| formula | case | method | remark | transition level above valence band of Al0.25Ga0.75N (0/-1) [eV] |
|---|---|---|---|---|
| interstitial H near the interface of Si$_3$N$_4$ with Al$_{0.25}$Ga$_{0.75}$N of either polarity | 5.0 Å into the amorphous Si3N4 from interface 1, the metal face, (0001), of Al0.25Ga0.75N against Si3N4, bonded to 1 N at charge +1, bonded to 1 Si at charge -1 | HISS | one site in one model; a metastable level in HSE06; the same calculation in HSE06 missed its lab check | 1.93 |